Calculated properties

With PBEsol, we obtain for RbTaF₆ [Fm3̄m] a calculated minimum vertical band gap of 6.658 eV.
With HSE06, we obtain for MgHgCdS₃ [Imm2] a calculated minimum vertical band gap of 2.037 eV.